DFT results

crystal & system & method & remark & result \\
\hline
In-Ga-Zn oxide (amorphous, 2:2:1 metal atomic ratio) & O atom (bonded to 1 Ga and 2 Zn at 1.86 to 1.97 Å), defect-free, quenched sample 5 & LAK on r2SCAN geometries & such values missed their lab check; a learned potential made the glass & quadrupole coupling C_Q of ¹⁷O 2.67 MHz \\
amorphous-phase InGaZnO$_4$ & O atom (bonded to 3 In; 2.83 Å from the defect) at an O vacancy (charge 0; the missing O was bonded to 2 In and 1 Ga; nearest metals Ga at 1.7 Å, In at 1.9 Å, In at 2.7 Å, In at 3.5 Å and In at 3.6 Å) & DFT (r2SCAN) & such values missed their lab check; a learned potential made the glass & quadrupole coupling C_Q of ¹⁷O 5.25 MHz; field-gradient asymmetry η 0.61 \\